Calculated properties

formula & space group & theory & theoretical energy band gap [eV] \\
\hline
MgCdS2 & P4/mmm, tetragonal & DFT-HSE06 & 1.2 \\